Calculated properties

| Compound | Symmetry | Functional | Density of states within about 0.4 eV of the Fermi energy [states/eV per atom] |
|---|---|---|---|
| triclinic Ru₂Nb₂C₃ | P1̄ | LDA | 0.416 |